Computed values

formula  space group  system  functional  remark  result
4H-silicon carbide  -  pair made of a silicon-on-carbon antisite and an interstitial hydrogen atom, 4H polytype, charge 0, spin 1/2, on the hexagonal site of C, about Cs symmetry, nucleus: Si with 1 H at 1.84 Å, 3 C at 1.87 to 1.88 Å and 1 Si at 2.18 Å, 1.84 Å from the atom with the most spin  HSE06  this charge is never the stable one; the isotropic part lacks core polarization  principal ²⁹Si hyperfine value (smallest in size) -105 MHz; principal ²⁹Si hyperfine value (middle in size) -109 MHz; principal ²⁹Si hyperfine value (largest in size) -142 MHz
free pair of neutral zirconium and technetium atoms  -  lowest electronic state found, spin-unrestricted  scalar-relativistic r2SCAN  -  net number of unpaired spins (0.3 Å apart) 1; net number of unpaired spins (0.35 Å apart) 1; net number of unpaired spins (0.5 Å apart) 1; net number of unpaired spins (0.6 Å apart) 1; net number of unpaired spins (0.7 Å apart) 1; net number of unpaired spins (0.8 Å apart) 1
shorted AlN thin-film capacitor (wurtzite structure, (0001) orientation) with ZrB₂(0001) electrodes terminated by boron  -  8 cation planes thick, AlB2-type ZrB2 strained to fit the film, abrupt single-domain model, planes counted from the interface that the polarization points away from  r2SCAN+rVV10  not checked against measurements  density of states at the Fermi level in cation plane 1 0.0046 per eV per cation; density of states at the Fermi level in cation plane 2 0.00032 per eV per cation; density of states at the Fermi level in cation plane 3 1.9e-05 per eV per cation; density of states at the Fermi level in cation plane 4 1.3e-06 per eV per cation; density of states at the Fermi level in cation plane 5 2.9e-06 per eV per cation; density of states at the Fermi level in cation plane 6 3.7e-05 per eV per cation
dried a-SiO₂ with strained, exposed Si atoms and 1.4 free OH groups per nm²  -  N atom (bonded to N and C, and to Si of the surface) of intact adsorbed benzotriazole, coverage 0.69 per nm²  PBEsol ΔSCF on r2SCAN+rVV10 geometries  its lab check passed, but had no case like this; one small patch, and a learned potential made the glass; the surface is metastable, as it has a lower form  core-level N 1s binding energy (from the vacuum level of the adsorbate-free surface, calibrated to one measured line) 407.59 eV
CHCHCCCHCH(ads) → CHCHCCCH(ads) + CH(ads) on IrSi(011) with Si termination, axes b < a < c  -  -  harmonic transition-state theory on rev-vdW-DF2  this method missed its lab check on barriers  log10 of the forward rate constant in s⁻¹ (200 °C) -6.6; log10 of the forward rate constant in s⁻¹ (300 °C) -3.2; log10 of the forward rate constant in s⁻¹ (400 °C) -0.7; log10 of the backward rate constant in s⁻¹ (300 °C, per site at unit coverages) 6.7
Si₃Ge (P-4m2) with a substitutional B concentration of 2.5×10²⁰/cm³ (2.08% of Ge lattice sites)  -  ordered alloy, periodic array of neutral dopants, at the undoped r2SCAN lattice, no spin-orbit coupling  LAK on r2SCAN geometries  not checked against measurements  band velocity relative to the undoped band's (corrected for the array's band folding, at the Fermi surface) 0.99; spectral weight kept by the unfolded band (at the Fermi surface) 99 %; share of the band on B (at the Fermi surface) 0.8 %; share of the band on the replaced atom before doping (at the Fermi surface) 0.7 %
one Ir atom on free-standing monolayer 1T-PtSe2 with one Pt vacancy  -  -  r2SCAN+rVV10  not checked against measurements; a trap on the path costs more to leave; from below, a trap on the path costs more to leave; the highest hop lies on one face, not in the crossing; leaving the opening costs more  barrier to pass through the sheet from where it lands (from above) 0.09 eV; barrier to pass through the sheet from where it lands (from below) 1.87 eV
interstitial H near the interface of Si₃N₄ on the polar faces of GaN  -  5.4 Å into the GaN from interface 2, the N face, (000-1), of GaN against Si3N4, bonded to 1 Ga + 1 N at charge +1, bonded to 3 Ga at charge -1  TASK  one site in one model; one charge is only metastable; the H stays a proton, with its electrons on the stack's own atoms; the same calculation in HSE06 missed its lab check  transition level above valence band of GaN (+1/0) 3.17 eV
aqueous cleavage of the Zn-O bond of Zn(OH)(H2O)2-OSn(OH)3 (a cluster model of an oxide of In, Ga, Zn or Sn, such as IGZO or ITO) by oxalic acid  -  3 further explicit waters, etchant at 1 mol/L, a path on which the metal first binds the new group  LC-ωPBE-D3(BJ)/SMD//B3LYP-D4  this method missed its lab check; the change with temperature is unreliable; the vibrations don't confirm a saddle; the metal has fewer neighbors than in many solids, so may react far more easily than its film; the metal may hold too few waters; ωB97M-V's barriers on metals are below measured ones; forms with a further bridge, which can be much lower, were left out  log10 of the Eyring rate per bond in s⁻¹ (80 °C, 1 mol/L of etchant) 6.7
aqueous cleavage of the Si-O bond of SiF3-OSi(CH3)3 (a cluster model of a silylated oxide or low-k film) by H3PO4  -  3 further explicit waters, etchant at 1 mol/L, associative path  PBE0-D3(BJ)/SMD//B3LYP-D4  this method missed its lab check  Gibbs energy of the reactant complex relative to the separated reactants (25 °C) 32.4 kJ/mol; Gibbs energy of the first transition state relative to the separated reactants (Si-O forms, 25 °C) 37.9 kJ/mol; Gibbs energy of the first intermediate relative to the separated reactants (adduct, 25 °C) 23.1 kJ/mol; Gibbs energy of the second transition state relative to the separated reactants (Si-O forms, 25 °C) 40.7 kJ/mol; Gibbs energy of the second intermediate relative to the separated reactants (adduct, 25 °C) 32.0 kJ/mol; Gibbs energy of the third intermediate relative to the separated reactants (adduct, 25 °C) 30.1 kJ/mol
Au₃In  Pmmn  (010) top surface, current along [100], single crystal with fully diffuse surfaces, with the a axis shorter than b  r2SCAN + a Boltzmann size-effect model  not checked against measurements; its bulk resistivity comes from a calculation that missed its lab check  square-wire resistivity at 295 K (5 nm wide) 26.7 μΩ cm; square-wire resistivity at 295 K (10 nm wide) 17.5 μΩ cm; square-wire resistivity at 295 K (20 nm wide) 13.0 μΩ cm
a free-standing (001) film of 6 cation layers cut from brookite (Pbca) TiO2  -  indexed on a 9.2 × 5.4 × 5.1 Å cell, with 3 H2O taken up on each face per 50 Å² cell  r2SCAN on r2SCAN+rVV10 geometries  the same calculation in r2SCAN+rVV10 missed its lab check  surface energy (mean of both faces, relative to the crystal and free H2O at 0 K) 0.02 J/m²; energy change from the bare film (per H2O taken up, negative if favorable) -1.170 eV
the reaction Mo(OH)Cl4* → MoOCl4* + H* on Mo/N-terminated β-Mo2N(001)  -  -  harmonic transition-state theory on r2SCAN+rVV10//rev-vdW-DF2  the same calculation in rev-vdW-DF2 missed its lab check on barriers  log10 of the backward rate constant in s⁻¹ (300 °C, per site at unit coverages) -1.5
Sc-doped polar orthorhombic Hf₀.₅Zr₀.₅O₂ (Pca2₁) with Sc on 6.25% of cation sites and charge-compensating vacancies on 1.56% of O sites  -  (001) film at -2% biaxial strain, one quasi-random Hf15Zr15Sc2O63 cell, uniform polarization reversal with the polar and spacer layers swapping roles  LDA  the same calculation in r2SCAN+rVV10 missed its lab check; real films switch at far lower fields  intrinsic coercive field from the path's steepest slope (forward) 10.2 MV/cm; intrinsic coercive field from the path's steepest slope (backward) 9.6 MV/cm
gaseous SiCl(NCO)  -  name: chloro(isocyanato)silicon  binary-encounter-Bethe (BEB) theory on Hartree-Fock orbitals with an ωB97M-V threshold  not checked against measurements  electron-impact ionization rate coefficient (Maxwellian electrons, kT = 2 eV) 2.2e-16 m³/s; electron-impact ionization rate coefficient (Maxwellian electrons, kT = 3 eV) 1.8e-15 m³/s; electron-impact ionization rate coefficient (Maxwellian electrons, kT = 5 eV) 1.2e-14 m³/s; electron-impact ionization rate coefficient (Maxwellian electrons, kT = 10 eV) 6.5e-14 m³/s
the gas-phase dissociation TiF4(PMe3)⁺ (in loosely held pieces) → TiF4⁺ + PMe3  -  -  ωB97M-V//ωB97X-D3(BJ)  not checked against measurements  dissociation energy at 0 K 7.08 eV
the reaction WOF* → WO* + F* on W(110)  -  -  rev-vdW-DF2  this method puts whole depositions too far uphill  reaction energy (each species adsorbed separately) 1.05 eV
the reaction MoO2Cl2* → MoOCl2* + O* on Si-terminated hexagonal MoSi2(10-11)  -  -  rev-vdW-DF2  the barrier may be too low, as DFT didn't follow the whole path  Mo-O distance in the transition state (breaking bond) 2.97 Å; magnitude of the transition state's imaginary frequency (rigid slab) 54 cm-1; net Bader charge on the adsorbate in the transition state -2.34 e; zero-point correction to the forward barrier -0.01 eV
wurtzite zinc(II) oxide  -  nitrogen substituting for oxygen  DD-RSH-CAM  this method missed its lab check on levels  zero phonon line (hole capture at charge -1) 2.52 eV; relaxation energy (hole capture at charge -1) 0.78 eV; mean phonon energy (hole capture at charge -1) 55 meV; lower bound on the Huang Rhys factor (hole capture at charge -1) 14.2; classical barrier to nonradiative capture (hole capture at charge -1) 0.98 eV; emission peak if radiative (hole capture at charge -1) 1.74 eV
IrPdB  Fdd2  r2SCAN structure, axes c < a < b  LAK  -  ballistic conductance per area (across the (111) plane) 0.456 ×10¹⁵ S/m²
amorphous InGaZnO4 of low density (4.75 g/cm³)  -  O atom (bonded to 2 In and 1 Ga; 3.19 Å from the defect) at interstitial H (charge +1; as a hydroxyl; nearest metals Ga at 2.5 Å, In at 2.8 Å, In at 2.9 Å, In at 3.0 Å and In at 3.0 Å)  r2SCAN  such values missed their lab check; a learned potential made the glass; includes a lasting rearrangement of the glass  quadrupole coupling C_Q of ¹⁷O 4.76 MHz; field-gradient asymmetry η 0.34
HfO2  Pca21  interstitial Al  r2SCAN  -  Bader charge of the Al atom (defect charge +3) 2.58 e; Bader charge of the Al atom (defect charge +1) 1.85 e; Bader charge of the Al atom (defect charge -1) 1.93 e
amorphous multicomponent oxide with In, Ga and Zn cations in a mole ratio of 5:1:3  -  O atom (bonded to 2 In and 2 Zn; 3.21 Å from the defect) (the higher in coupling of 2 such) at an O vacancy holding one H (charge +1; as H on metal; the missing O was bonded to 3 In and 1 Zn; nearest metals Zn at 1.8 Å, In at 2.2 Å, In at 2.3 Å, In at 2.5 Å and In at 3.6 Å)  HSE06 on r2SCAN geometries  such values missed their lab check; a learned potential made the glass  quadrupole coupling C_Q of ¹⁷O 3.90 MHz
W(NtBu)2(NMe2)2 adsorbed on a free monolayer of MoS2  -  coverage 0.72 per nm², intact  rev-vdW-DF2//r2SCAN+rVV10  not checked against measurements  adsorption energy (negative if bound) -0.81 eV
a 3-atom Sb cluster on Cu(111)  -  lowest form found, unreacted with the surface  PBEsol  the same calculation in r2SCAN+rVV10 missed its lab check  binding energy per atom against isolated adatoms (positive if bound) 0.30 eV; energy to detach one atom as an isolated adatom 0.55 eV; binding energy per atom against free atoms (positive if bound) 3.81 eV
amorphous Al₂O₃ with 7.2×10¹⁴ OH/cm²  -  reaction O-H* + SiMe2(tBu)(NMe2) → O-SiMe2(tBu)* + HNMe2 (SiMe2(tBu)(NMe2) = (tert-butyl)(dimethylamino)dimethylsilane), 1.11 nm² cell  optB88-vdW//r2SCAN+rVV10  r2SCAN+rVV10 missed its lab check on barriers; one patch of a glass that a learned potential made; the saddle may be that of another motion; the slab has a lower form  activation barrier (from the adsorbed state) 1.20 eV; transition-state energy (relative to the separated reactants) -0.05 eV
gas-phase dissociation BMe2(NHMe)⁺ → BMe2 + NHMe⁺ (rearranged)  -  -  ωB97M-V//ωB97X-D3(BJ)  not checked against measurements  dissociation energy at 0 K 2.60 eV
product complex of the gas-phase reaction Al(CH3CH(CH3)O)(CH3)2 + Si(OH)(OSiH3)3 → Al(CH3CH(CH3)O)(CH3)(OH) + Si(CH3)(OSiH3)3  -  singlet; second reactant: a molecular model of a lone silanol; surface modeled: silica  PBE0-D3(BJ)//ωB97X-D3(BJ)  not checked against measurements  enthalpy at 298 K relative to the separated reactants -137.9 kJ/mol
Fe in place of Ti paired with a vacancy of O at the head-to-tail 90° domain wall on (101) in tetragonal PbTiO3  -  charge +1, defect at (0.5, 0.5, 0.5) and (0.5, 0.5, 0) of the non-polar parent's cell, one defect per 89 Å² of wall  r2SCAN+rVV10  -  shortest bond of Fe (at its best place at the wall) 1.82 Å; Bader charge of Fe (at its best place at the wall) 1.78 e; magnetic moment of Fe (at its best place at the wall) 4.00 μB; shortest bond of Fe (in its preferred domain) 1.82 Å; Bader charge of Fe (in its preferred domain) 1.79 e; magnetic moment of Fe (in its preferred domain) 4.00 μB
amorphous HfOF₂  -  ligand transfer F* + SiCl4 → Cl* + SiFCl3, which hands Cl to a top Hf atom (originally bonded to 6 F), 1.39 nm² cell  r2SCAN+rVV10  this method missed its lab check on barriers; a higher saddle may lie on the way; one site of one small amorphous model  activation barrier (from the adsorbed state) 1.09 eV; transition-state energy (relative to the separated reactants) 0.38 eV; reverse barrier (from the adsorbed products) 0.92 eV; overall barrier (largest rise from any state to a later one, desorption included) 1.09 eV
molybdenum phosphide  P6̄m2  suspended (101̄0)-oriented film, 1.12 nm in thickness,, 8 atomic layers, unlike faces with the top one P-terminated, 300 K, current along [0001]  PBEsol + non-self-consistent spin-orbit coupling on rescaled r2SCAN geometries  not checked against measurements  ballistic conductance per width 8.57 G₀/nm; ballistic conductance per cross-sectional area 0.597 ×10¹⁵ S/m²; ratio to the bulk's ballistic conductance per area 0.788; ratio to the bulk's conductivity (at the same constant relaxation time) 0.438
manganese incorporated on the aluminum sublattice at the Σ5 (310) symmetric tilt grain boundary about [001] in CsCl-type RuAl  -  1.18 solute atoms per nm²  RPBE  not checked against measurements; the functionals disagree on the sign  segregation energy from the same sort of site in bulk RuAl (negative if bound) (most stable site) -0.06 eV